First-principles data

With r²SCAN+U, we obtain for NiMgSiO4 in Imma a r2SCAN+U full-QHA orientation-averaged linear expansion coefficient α_L(300 K) of 6.3 ×10⁻⁶ K⁻¹ and a r²SCAN+U fraction of the positive part of CTE(300 K) compensated by modes with γ_i < 0 of 0.00 %.